amorphous Ge18As9Te59.9Se13.1 by r2SCAN+D3 (remark: a learned potential made the glass) -> formation energy 0.0366 eV/atom
amorphous Si0.15Sb0.18Te0.67 by r2SCAN+D3 (remark: a learned potential made the glass) -> formation energy 0.0127 eV/atom
amorphous Si17As11Sb10Te45.9S16.1 by r2SCAN+D3 (remark: a learned potential made the glass) -> formation energy -0.107 eV/atom
amorphous As33Sb21S46 by r2SCAN+D3 (remark: a learned potential made the glass) -> formation energy -0.0767 eV/atom
amorphous Sb19Ge12Se69 by r2SCAN+D3 (remark: a learned potential made the glass) -> formation energy -0.154 eV/atom
amorphous Si0.55Al0.28La0.17O1.775 by r2SCAN meta-GGA (remark: a learned potential made the glass) -> formation energy -3.113 eV/atom
amorphous Ge0.15Te0.161Se0.688 by r2SCAN+D3 (remark: a learned potential made the glass) -> formation energy -0.0357 eV/atom
amorphous Mg50Al30Si20 oxide by r2SCAN meta-GGA (remark: a learned potential made the glass) -> formation energy -2.966 eV/atom
amorphous Ge31As27S37.4Se4.6 by r2SCAN+D3 (remark: a learned potential made the glass) -> formation energy -0.0938 eV/atom
amorphous Si0.65La0.18Al0.17O1.825 by r2SCAN meta-GGA (remark: a learned potential made the glass) -> formation energy -3.096 eV/atom
amorphous Ge0.18As0.13Te0.69 by r2SCAN+D3 (remark: a learned potential made the glass) -> formation energy 0.0743 eV/atom
amorphous Ge0.235Sb0.08Se0.685 by r2SCAN+D3 (remark: a learned potential made the glass) -> formation energy -0.177 eV/atom
amorphous Ge0.14Sb0.09Se0.77 by r2SCAN+D3 (remark: a learned potential made the glass) -> formation energy -0.0895 eV/atom